We ran vdW-DF2 on a neutral missing P atom (site 1 of 3) in La₂Ir₃NiP₄ in No. 115 (40 atoms/cell) and found that its N(E) within ~0.4 eV of E_F is 0.576 states/eV per atom.

We ran HSE06 on an Y dopant on a Mo site in AlB2-type molybdenum diboride (1 of 8 replaced) and found that its N(E) within ~0.4 eV of E_F is 0.352 states/eV per atom.

We ran r2SCAN on a neutral Pd-on-Ge antisite defect (next to 4 Pd and 5 Pt) in PdPt₃Ge₂ in No. 26 (24 atoms/cell) and found that its N(E) within ~0.4 eV of E_F is 0.408 states/eV per atom.

When a F dopant on a N site (site 1 of 2) in gamma-Nb₄N₃ in No. 139 (1 of 15 replaced) is calculated with PBEsol, the N(E) within ~0.4 eV of E_F is 0.435 states/eV per atom.

When a neutral Ge-on-Ti antisite defect (10-fold site) in Ti₄ZnGe₇ in No. 119 (48 atoms/cell) is calculated with LDA, the N(E) within ~0.4 eV of E_F is 0.423 states/eV per atom.

We ran r2SCAN+SOC on ordered Zr₂.₅Ti₁.₅PdAu in No. 44 and found that its N(E) within ~0.4 eV of E_F is 0.691 states/eV per atom and its enthalpy of mixing ΔH_mix from the P4/mmm end members Zr₄PdAu and Ti₄PdAu is 36.57 meV per atom.

When a neutral Sn vacancy (site 2 of 2) in SnSi3 in P3m1 (32-atom cell) is calculated with SG4 (remark: doubtful: a label or description may not fit the structure that was computed), the N(E) within ~0.4 eV of E_F is 0.154 states/eV per atom.

We ran HSE06 on a Se dopant on a Sb site (6-fold site) in indium(III) antimonide-IV in No. 63 (1 of 12 replaced) (remark: doubtful) and found that its N(E) within ~0.4 eV of E_F is 0.301 states/eV per atom.

We ran LDA on a neutral missing Al atom (next to 5 Al, 4 Co and 1 Sc) in ScCo₄Al₈ in No. 139 (26 atoms/cell) and found that its N(E) within ~0.4 eV of E_F is 0.738 states/eV per atom.

We ran PBEsol on a neutral Ru-on-Zn antisite defect in RuNi₆Zn in No. 123 (32 atoms/cell) and found that its N(E) within ~0.4 eV of E_F is 1.500 states/eV per atom, its spin polarization ratio near the Fermi energy is -1.79 %, its total spin magnetic moment of the cell is 2.772 μB and its maximum atom-resolved spin moment is 0.260 μB.

When a Pb dopant on an In site (next to 6 Cu and 6 In) in CuIn in No. 12 (1 of 15 replaced) is calculated with LDA, the N(E) within ~0.4 eV of E_F is 0.270 states/eV per atom.

When a neutral missing Hf atom (site 2 of 2) in ordered Hf₀.₇₅Zr₀.₂₅N in No. 187 (32 atoms/cell) is calculated with PBEsol, the N(E) within ~0.4 eV of E_F is 0.256 states/eV per atom.